DFT results

Q: What does DFT (r2SCAN) give for KCaBO3 in P63/mmc?
A: The distance to the next valence band is 0.00 eV.

Task: estimate the r2SCAN+U result for Cu2NiAsO6 in C2/c.
Answer: elastic constant (C44) 83.0 GPa, elastic constant (C55) 71.7 GPa, elastic constant (C66) 33.0 GPa, elastic constant (C15) -27.4 GPa, elastic constant (C25) 11.4 GPa and elastic constant (C35) 6.2 GPa

Q: What does r2SCAN+rVV10 give for AcIBrF in R3m?
A: The field gradient Vzz (Br) is 1.45 ×10²¹ V/m², the field gradient's asymmetry (Br) is 0.00, the quadrupole coupling size (Br) is 10.8 MHz, the highest NQR line (Br) is 5.42 MHz, the field gradient Vzz (F) is -4.30 ×10²¹ V/m² and the field gradient's asymmetry (F) is 0.00.

Q: What does r2SCAN+rVV10 give for C2H8CaO6P2 in C2/c?
A: The field gradient Vzz (P) is 4.43 ×10²¹ V/m² and the field gradient's asymmetry (P) is 0.40.

Task: estimate the r2SCAN+U result for Ba2Co2PaO6 in R-3m.
Answer: mean Bader basin volume (Ba) 25.6 Å³, mean Bader basin volume (Co) 12.8 Å³, mean Bader basin volume (Pa) 15.7 Å³ and mean Bader basin volume (O) 15.3 Å³

Q: What does DFT (r2SCAN) give for Ba5Mo2O10 in Cc?
A: The Curie Weiss temperature is -214 K.

Q: What does DFT (r2SCAN) give for Cs2SrNb2O7 in C2/m?
A: The mean Bader basin volume (Cs) is 31.9 Å³, the mean Bader basin volume (Sr) is 16.0 Å³, the mean Bader basin volume (Nb) is 9.0 Å³ and the mean Bader basin volume (O) is 13.9 Å³.

Task: estimate the r2SCAN+U result for ordered In0.5Ga0.5CrO3 in R3.
Answer: gap slope with pressure 12.1 meV/GPa, theoretical gap slope with log volume -2.60 eV, theoretical least direct gap slope with log volume -2.60 eV, log moment slope with log volume 0.18 and hydrostatic bulk modulus 215 GPa

Q: What does DFT (r2SCAN) give for Na2PdP2O7 in C2/c?
A: The shear modulus is 26.4 GPa, the Young's modulus is 66.9 GPa, the Poisson ratio is 0.27, the density is 3.50 g/cm³, the hydrostatic bulk modulus is 45.0 GPa and the universal anisotropy index is 1.6.

Q: What does r2SCAN+rVV10 give for Pb2SnGeS5 in Cmc21?
A: The volume is 24.4 Å³ per atom.

Task: estimate the DFT (r2SCAN) result for Cs2CrO4 (cesium chromate) in Pnma.
Answer: elastic constant (C11) 42.9 GPa, elastic constant (C12) 18.1 GPa, elastic constant (C13) 17.2 GPa, elastic constant (C22) 42.0 GPa, elastic constant (C23) 16.9 GPa and elastic constant (C33) 39.4 GPa

Task: estimate the DFT (r2SCAN) result for SrCa2Al9 in R-3m.
Answer: field gradient Vzz (Sr) 1.64 ×10²¹ V/m², field gradient's asymmetry (Sr) 0.00, quadrupole coupling size (Sr) 12.1 MHz, highest NQR line (Sr) 2.01 MHz, field gradient Vzz (Ca) 0.28 ×10²¹ V/m² and field gradient's asymmetry (Ca) 0.00